Computed values

SiO₂ on Si₀.₇₅Ge₀.₂₅(001) coherently strained to Si, Si dangling bond (backed by two Si and one Ge, a model of the Pb1 centre) near the interface, 1.0 Å into the Si0.75Ge0.25 from interface 1, total charge 0, reaction: Si-H → bare Si + H on a nearby anion by r2SCAN + harmonic transition-state theory (remark: one path at one site in one model; only H's modes are counted, with one too many at the saddle; no tunnelling; the same calculation in HSE06 missed its lab check) -> ratio of forward rate constants for H and D, kf(H)/kf(D), at 125 °C 0.6, ratio of forward rate constants for H and D, kf(H)/kf(D), at 400 °C 0.8, reverse H/D kinetic isotope effect at 125 °C 1.1, reverse H/D kinetic isotope effect at 400 °C 1.0
an O vacancy near the interface of HfO2 on Si(001), 1.1 Å into the amorphous HfO2 from interface 1, the upper (001) face of Si against HfO2, total charge 0, reaction: the O vacancy + H2 → 2 H on its cations by r2SCAN + harmonic transition-state theory (remark: one path at one site in one model; the bonds that change differ from those named; more than one step, with one saddle converged; the reactants have a lower arrangement; only H's modes are counted; no tunnelling; not checked against measurements) -> ratio of forward rate constants for H and D, kf(H)/kf(D), at 125 °C 2.6, ratio of forward rate constants for H and D, kf(H)/kf(D), at 400 °C 2.2
O vacancy close to the Ge(001)/GeO₂ interface, 0.6 Å into the amorphous GeO2 from interface 1, total charge 0, reaction: among the atoms of Ge-Ge + HCl, a step that breaks Ge-Ge and O-H and forms Ge-Cl, Ge-O, Ge-H and Ge-O by r2SCAN + harmonic transition-state theory (remark: one path at one site in one model; a more direct path may be much lower; may include a change elsewhere in the stack; only H's modes are counted, with one too many at the saddle; no tunnelling; not checked against measurements) -> ratio of forward rate constants for H and D, kf(H)/kf(D), at 125 °C 3.0, ratio of forward rate constants for H and D, kf(H)/kf(D), at 400 °C 1.6, reverse H/D kinetic isotope effect at 125 °C 2.1, reverse H/D kinetic isotope effect at 400 °C 1.4
O vacancy near the interface between amorphous HfO₂ and monolayer MoS₂, HfO₂ on top, 3.1 Å into the amorphous HfO2 from interface 1, total charge +2, reaction: among the atoms of H in the O vacancy + H on a nearby anion, a step that breaks O-H and forms Hf-H, O-H and O-H by r2SCAN+rVV10 + harmonic transition-state theory (remark: one path at one site in one model; a more direct path may be much lower; only H's modes are counted, with one too many at the saddle; no tunnelling; not checked against measurements) -> ratio of forward rate constants for H and D, kf(H)/kf(D), at 125 °C 1.8, ratio of forward rate constants for H and D, kf(H)/kf(D), at 400 °C 1.4, reverse H/D kinetic isotope effect at 125 °C 1.1, reverse H/D kinetic isotope effect at 400 °C 1.0
O vacancy in the near-interface region of SiO₂ on polar-face Al₀.₂₅Ga₀.₇₅N, 1.1 Å into the amorphous SiO2 from interface 2, the N face, (000-1), of Al0.25Ga0.75N against SiO2, total charge 0, reaction: Si-Si + a free H atom → Si• + H-Si, or a bridge of H by r2SCAN + harmonic transition-state theory (remark: one path at one site in one model; only H's modes are counted, with one too many at the saddle; no tunnelling; not checked against measurements) -> ratio of forward rate constants for H and D, kf(H)/kf(D), at 125 °C 0.7, ratio of forward rate constants for H and D, kf(H)/kf(D), at 400 °C 0.9, reverse H/D kinetic isotope effect at 125 °C 2.1, reverse H/D kinetic isotope effect at 400 °C 1.4
an N dangling bond (backed by two Si) near the interface of Si3N4 on Si(001), 3.0 Å into the amorphous Si3N4 from interface 1, total charge 0, reaction: N-H → bare N + H on a nearby anion by r2SCAN + harmonic transition-state theory (remark: one path at one site in one model; only H's modes are counted; no tunnelling; not checked against measurements) -> ratio of forward rate constants for H and D, kf(H)/kf(D), at 125 °C 3.3, ratio of forward rate constants for H and D, kf(H)/kf(D), at 400 °C 2.2, reverse H/D kinetic isotope effect at 125 °C 3.6, reverse H/D kinetic isotope effect at 400 °C 2.3
V_O near the Al₂O₃/GaAs(001) interface (As-terminated GaAs), 5.9 Å into the amorphous Al2O3 from interface 1, the upper As-terminated (001) face of GaAs against Al2O3, total charge +1, reaction: H in the O vacancy → the vacancy + H on a nearby anion by r2SCAN + harmonic transition-state theory (remark: one path at one site in one model; may include a change elsewhere in the stack; only H's modes are counted; no tunnelling; not checked against measurements) -> ratio of forward rate constants for H and D, kf(H)/kf(D), at 125 °C 1.8, ratio of forward rate constants for H and D, kf(H)/kf(D), at 400 °C 1.6
regular O atom near the interface of SiO2 on 4H-SiC(1-100), 1.2 Å into the amorphous SiO2 from interface 2, total charge +1, reaction: H in a bond of the channel → H on the interface's O by r2SCAN + harmonic transition-state theory (remark: one path at one site in one model; only H's modes are counted; no tunnelling; not checked against measurements) -> ratio of forward rate constants for H and D, kf(H)/kf(D), at 125 °C 3.0, ratio of forward rate constants for H and D, kf(H)/kf(D), at 400 °C 2.0, reverse H/D kinetic isotope effect at 125 °C 3.2, reverse H/D kinetic isotope effect at 400 °C 2.0